[transition-state theory on ωB97M-V//r2SCAN+rVV10] amorphous Ta₂O₅ (4.7 OH·nm⁻²) following chemisorption of Ru(chd)(CO)₃ as Ru(chd)(CO)₂* + CO, reaction Ru(chd)(CO)2* + H2 → Ru(chd)(CO)2(H2) (which leaves the surface), 1.27 nm² cell, gas at 10 Pa (remark: not checked against measurements; one patch of a glass that a learned potential made; the precursor's own reaction is doubtful; the slab has a lower form): Arrhenius activation energy of the gaseous product's desorption step, 250 °C = 0.89 eV, log10 of the rate coefficient for desorption of the gaseous product in s⁻¹ at 250 °C = 9.3
[transition-state theory on optB88-vdW//r2SCAN+rVV10] amorphous HfO2 with 6.7 OH per nm², reaction [C5H7O2]* + MoCl5 → Cl* + [C5H7O2]MoCl4* at a full inhibitor layer of acetylacetone (enol) (bound by Hacac + OH* → C5H7O2* + H2O; 3.3 per nm²), 1.19 nm² cell, gas at 10 Pa (remark: not checked against measurements; an electron may have moved between the precursor and the surface; one patch of a glass that a learned potential made; the adsorbed precursor is ionized, so this holds only at about one per cell; with estimated vibrations): log10 of the rate constant from the adsorbed state in s⁻¹ at 400 °C = -0.3
[transition-state theory on optB88-vdW//r2SCAN+rVV10] Ru(0001), with a full layer of H in fcc hollows, reaction HfCp(NMe2)3 → Hf(C5H5)(NMe2)2* + NMe2* (HfCp(NMe2)3 = (cyclopentadienyl)tris(dimethylamido)hafnium), 1.01 nm² cell, gas at 10 Pa (remark: r2SCAN+rVV10 missed its lab check on sticking probabilities; a lower, reacted state exists; an approximate top, which may be no true saddle; another reaction may be faster; crowded by its periodic images; the product can fall back, so it assumes a further step that takes 1 s; with estimated vibrations): lg(r_net / s⁻¹) per site, competing pathways excluded, T = 250 °C = -16.4, lg(r_net / s⁻¹) per site, competing pathways excluded, T = 350 °C = -16.6, lg(r_net / s⁻¹) per site, competing pathways excluded, T = 450 °C = -16.7
[transition-state theory on optB88-vdW//r2SCAN+rVV10] clean (100)-oriented TiN surface, reaction MoCl5 → MoCl4* + Cl* at a full inhibitor layer of 1,2-ethanedithiol (bound by ethanedithiol → C2H5S2* + ½ H2; 3.4 per nm²), 1.78 nm² cell, gas at 10 Pa (remark: not checked against measurements; from a constrained structure, not a true saddle; its electronic state is in doubt; other bonds change too; the adsorbed precursor is ionized, so this holds only at about one per cell; the inhibitors move aside, over an unknown barrier; the rate leaves out the wait in a deeper state, so may be far too fast; the reference layer relaxed to a lower form; the top may be a constrained point on the way into the layer; with estimated vibrations): Arrhenius parameter Ea for the rate constant from the adsorbed state at 400 °C = 0.41 eV, log10 of the rate constant from the adsorbed state in s⁻¹ at 400 °C = 8.1